ScAlPAs [Pmn21], (100) surface, 8.2 Å film / HSEsol (remark: doubtful: the cells may differ in a second way, such as a distortion that only some of them made, so their differences needn't come from the stated change) / valence band maximum below the vacuum level: 4.96 eV
hexagonal MoRu₃ [P6₃/mmc] / DFT-LDA / DOS near E_F (about ±0.2 eV): 0.952 states/eV per atom
orthorhombic Cu₂S₂Se₂W [Fmm2] / DFT-LDA (remark: doubtful) / effective mass of electrons: 1.07 m_0
(100)-oriented tetragonal rutile vanadium(IV) oxide surface, 13.7 Å thin film / GGA-PBE / E_vac − E_F: 5.78 eV; vs measured: VO2 (P21/c): work function 4.81 eV